Calculated properties

Bi1 K1 Mg1 (space group P4/nmm, No. 129) was studied in WC, where its energy of formation equals -0.52 eV per atom.

Within MS-B86bl, Hf1 Si1 V1 (space group P4/nmm, No. 129) is found to have an energy of formation of -0.72 eV per atom.

Within DFT-r2SCAN, Sc2MnVO6 (space group R3) is found to have an energy of formation of -3.09 eV per atom.

Be1 Se2 Te3 Zn4 (space group R3m, No. 160) was studied in rMS-RPBEl (remark: doubtful: it includes the strain energy of another functional's geometry), where its energy of formation equals -0.48 eV per atom.